Simulation summary

| crystal | symmetry | functional | result | experimental value |
|---|---|---|---|---|
| PtTe | P42/mmc, no. 131 | r²SCAN | calculated density 10.09 g cm⁻³; energy above the convex hull of competing phases 71 meV/atom; cohesive energy of the solid 4.29 eV per atom; total DOS at the Fermi energy 0.09 per eV per atom | - |
| BaSr2Ag4 | Immm, no. 71 | r²SCAN | calculated density 5.71 g cm⁻³; energy above the convex hull of competing phases 5 meV/atom; cohesive energy of the solid 2.73 eV per atom; total DOS at the Fermi energy 0.50 per eV per atom | - |
| Tm5S7 | C2/m, no. 12 | r²SCAN+rVV10 | calculated density 6.89 g cm⁻³; energy above the convex hull of competing phases -8 meV/atom; total DOS at the Fermi energy 0.11 per eV per atom | - |
| Hf2NbSi2 | P4/mbm, no. 127 | r²SCAN | calculated density 9.75 g cm⁻³; energy above the convex hull of competing phases -30 meV/atom; cohesive energy of the solid 6.56 eV per atom; total DOS at the Fermi energy 0.34 per eV per atom | - |
| Hf2NbAl | Cmcm, no. 63 | OFR2 | calculated density 10.42 g cm⁻³; total DOS at the Fermi energy 0.72 per eV per atom | - |
| HfSiTe | P4/nmm, no. 129 | vdW-DF-cx | calculated density 8.72 g cm⁻³; energy above the convex hull of competing phases -37 meV/atom; total DOS at the Fermi energy 0.19 per eV per atom | density = 8.47 g/cm³ (calculated from lattice parameters) |
| BaLaO | P4/nmm, no. 129 | PBEsol | calculated density 4.42 g cm⁻³; energy above the convex hull of competing phases 111 meV/atom; total DOS at the Fermi energy 0.77 per eV per atom | - |
| 9R-BaMnO3 | R-3m, no. 166 | r²SCAN+U | calculated density 6.15 g cm⁻³; energy above the convex hull of competing phases -27 meV/atom | BaMnO3 (β, hexagonal, P63/mmc): density = 6.07 g/cm³ (pycnometry) |
| Cs4Rb2O | P21/m, no. 11 | r²SCAN | calculated density 1.89 g cm⁻³; energy above the convex hull of competing phases 32 meV/atom; cohesive energy of the solid 1.49 eV per atom; total DOS at the Fermi energy 0.56 per eV per atom | - |
| ZrCr6Si6 | P6/mmm, no. 191 | r²SCAN | calculated density 5.69 g cm⁻³; energy above the convex hull of competing phases 73 meV/atom; cohesive energy of the solid 4.47 eV per atom; total DOS at the Fermi energy 0.54 per eV per atom | - |
| Mg2Te3O8 | C2/c, no. 15 | r²SCAN | calculated density 4.89 g cm⁻³; energy above the convex hull of competing phases -27 meV/atom; cohesive energy of the solid 4.28 eV per atom | - |
| CaTa2O6 | Pnma | r²SCAN | calculated density 7.41 g cm⁻³; energy above the convex hull of competing phases -29 meV/atom; cohesive energy of the solid 7.18 eV per atom | - |
| YInTe3 | R3m, no. 160 | r²SCAN+rVV10 | calculated density 5.90 g cm⁻³; energy above the convex hull of competing phases 83 meV/atom; cohesive energy of the solid 3.87 eV per atom | - |
| Nb2AsO6F | Imma, no. 74 | r²SCAN | calculated density 4.51 g cm⁻³; energy above the convex hull of competing phases 327 meV/atom; cohesive energy of the solid 5.58 eV per atom | - |
| Fe4Ta2O9 | Cc, no. 9 | r²SCAN+U | calculated density 7.15 g cm⁻³; energy above the convex hull of competing phases 3 meV/atom | - |
| Cs3VF8 | Cm, no. 8 | r²SCAN+U | calculated density 4.15 g cm⁻³; energy above the convex hull of competing phases 31 meV/atom | - |
| pretulite (ScPO4) | - | r²SCAN | calculated density 3.69 g cm⁻³; energy above the convex hull of competing phases -151 meV/atom; cohesive energy of the solid 6.29 eV per atom | density = 3.7 g/cm³ (tetragonal) |
| Al2Si | Fm-3m, no. 225 | r²SCAN | calculated density 2.49 g cm⁻³; cohesive energy of the solid 3.70 eV per atom; total DOS at the Fermi energy 0.394 per eV per atom | - |
| Cu5Ag4 | I4/mmm, no. 139 | r²SCAN | calculated density 9.84 g cm⁻³; energy above the convex hull of competing phases 47 meV/atom; cohesive energy of the solid 3.39 eV per atom; total DOS at the Fermi energy 0.29 per eV per atom | - |
| Ti8O13 | C2/m | r²SCAN | calculated density 4.32 g cm⁻³; energy above the convex hull of competing phases 6 meV/atom; cohesive energy of the solid 6.75 eV per atom; total DOS at the Fermi energy 0.26 per eV per atom | - |
| MgHg2ZnTe4 | I-4 | r²SCAN+rVV10 | calculated density 6.38 g cm⁻³; energy above the convex hull of competing phases 13 meV/atom; cohesive energy of the solid 2.33 eV per atom | - |
| BaAg2SnSe4 | Ama2, no. 40 | r²SCAN | calculated density 5.58 g cm⁻³; energy above the convex hull of competing phases 8 meV/atom; cohesive energy of the solid 3.51 eV per atom | BaAg2SnSe4 (orthorhombic, I222): density = 5.941 g/cm³ (X-ray density) |
| RhAuBi4 | P4/mmm, no. 123 | r²SCAN+rVV10 | calculated density 11.93 g cm⁻³; energy above the convex hull of competing phases 30 meV/atom; cohesive energy of the solid 3.39 eV per atom; total DOS at the Fermi energy 0.33 per eV per atom | - |
| SrAg3O4 | Pm-3n | r²SCAN | calculated density 7.09 g cm⁻³; energy above the convex hull of competing phases -4 meV/atom; cohesive energy of the solid 3.70 eV per atom; total DOS at the Fermi energy 0.36 per eV per atom | - |